Computed values

optB88-vdW on rev-vdW-DF2 geometries gives an ordered monolayer of the carboxylic acid C9H18O2 (R-COOH → RCOO* + ½ H2, R = octyl) on pristine Cu(110) (surface density 5.58 molecules per nm², 1 in each cell) (remark: this kind of calculation missed its lab check; such changes were mostly too negative; noisy by about 0.05 eV; a thicker slab binds a little more weakly) a work function shift ΔΦ on coating of -0.08 eV.

LAK on r2SCAN geometries predicts that a Zn atom (bonded to 4 O; 3.62 Å from the defect) at an O vacancy holding two H (charge 0; as two H on metals; the missing O was bonded to 3 In and 1 Zn; nearest metals In at 2.0 Å, Zn at 2.1 Å, In at 2.2 Å, In at 2.3 Å and Zn at 3.6 Å) in In-Ga-Zn oxide (amorphous, 2:1:2 metal atomic ratio) (remark: such values missed their lab check; a learned potential made the glass) has a C_Q (e²qQ/h) of ⁶⁷Zn of -16.9 MHz.

hybrid DFT (HSE06) predicts that W on Ga's site near the interface of amorphous Al2O3 on amorphous InGaZnO4 (0.6 Å into the amorphous InGaZnO4 from interface 2, at a site bonded to 5 O, Fermi level at the VBM of amorphous InGaZnO4, against bcc W and α-Ga) (remark: one site in one model; a hybrid's energy for a metal is a doubtful reference; not checked against measurements) has a ΔHf (q = +1) of -1.78 eV.

rev-vdW-DF2 gives the band of the Si-O stretch of O bonded to Hf and Si (mixed with the Hf-O stretch of O bonded to Hf and Si; one mode per cell) at the reacting site after the step O-Hf(C5H5)2Cl* + H2O → O-Hf(C5H5)2(OH)* + HCl (earlier: HfCp2Cl2 binds at O-H and loses Cl as HCl) on (101)-oriented alpha-cristobalite SiO₂ with 4.9 Q3 Si-OH surface sites per nm² (slab model with a cell area of 1.6 nm²) (remark: the product may have lower forms) an average length of the bonds undergoing the stretching vibration of 1.602 angstrom.

r2SCAN+rVV10 gives one He atom in amorphous Na2Si2O5 (at one cell's lowest site, centred 2.71 Å from the nearest atom of the undisturbed glass, closest contact He to Na 2.72 Å, at rest) (remark: a learned potential made the glass) a highest harmonic frequency from the guest-only partial Hessian of 150 1/cm, a harmonic wavenumber ν̃ of the 2nd highest guest mode in a rigid glass matrix of 110 1/cm and a 3rd highest harmonic frequency of the guest (host atoms fixed) of 80 1/cm.

hybrid DFT (HSE06) gives interstitial Mn in ZnTe in F-43m (remark: a lower state may be missing; the guest may have taken a host atom's site; this method missed its lab check) a minimum stable charge state of 0.00 e.

r2SCAN + one-dimensional multiphonon theory with HSE06 coupling gives V_O in hexagonal germanium dioxide (total magnetic moment 0 μB for q = +2 and 1 μB for q = +1) (remark: one charge is never the lowest (negative U); one vibration describes it poorly; from an extrapolated curve; other routes probably dominate; such values missed their lab check badly, and real capture can be far faster) a direct multiphonon electron capture cross-section at room temperature, charge state +2 of 8e-19 cm².

harmonic transition-state theory on r2SCAN+rVV10//rev-vdW-DF2 gives the reaction Nb(CH₃)₃Cl₂* → Nb(CH₃)₂Cl₂* + CH₃* on Si-terminated NbSi₂(101̄2) precovered with 6.5 CH₃ per nm² (periodic surface cell of 1.53 square nanometres) (remark: the same calculation in rev-vdW-DF2 missed its lab check on clean surfaces' barriers; the barrier may be far too high, as the path may not begin at the reactant's lowest pose; the saddle has no imaginary mode on a rigid slab; the surface itself rearranges; the layer rearranges into a higher form than its reference, and a lower one may exist; may include a further rebuilding of the surface; may be too fast, as any rise to the separated fragments isn't counted) a log10 of the reactive uptake coefficient at 300 °C, excluding site blocking by the layer of -19.4.

rev-vdW-DF2//r2SCAN+rVV10 predicts that the etch step (*N)3SiF + HF(g) + NH3(g) → (*N)2SiF2 + *NH + NH3(g) (HF breaking the Si-N back bond, with NH3 as the proton's relay) on amorphous Si3N4 with 4.3 F and 4.3 NH per nm² (at the Si that starts bonded to F at 1.58, N at 1.73, N at 1.77 and N at 1.80 Å, whose 1.80 Å bond breaks, 1.16 nm² cell) (remark: not checked against measurements; one patch of a glass that a learned potential made; one site of one small amorphous model; the surface is metastable, as it has a lower form) has a total adsorption energy of the two co-adsorbed reactants (negative for exothermic adsorption) of -1.35 eV.

DD-r2SCAN predicts that a vanadium atom occupying an aluminum lattice site in rhombohedral perovskite lanthanum aluminate (total magnetic moment 1 μB for q = +1 and 2 μB for q = 0) (remark: such values missed their lab check) has a photoluminescence linewidth at 0 K for recombination of a conduction-band electron with the defect in charge state +1 of 0.57 eV.

r2SCAN+rVV10 gives the band of the antisymmetric N-H stretch of weakly hydrogen-bonded NH2 bonded to Al and Hf (one mode per cell) at the reacting site after the step N-H* + Hf(NEtMe)4 → N-Hf(NEtMe)3* + HNEtMe on AlN(101̄0) passivated with one NH₂ group on every outermost Al and one H atom on every outermost N (slab model with a cell area of 0.9 nm²) (remark: not checked against measurements; noisy force constants; the product may have lower forms) a per-cell infrared absorption intensity for light polarized normal to the surface of 1.0 km/mol.

HSE06 on r2SCAN geometries predicts that Si-doped GaP (F-43m, 6.25% of Ga sites substituted, 1.5×10²¹ cm⁻³) (periodically repeated neutral dopants, lattice constants fixed at the undoped r2SCAN values, no SOC) (remark: this method missed its lab check) has a calculated ΔEg on doping (host-like band edges) of -0.083 eV.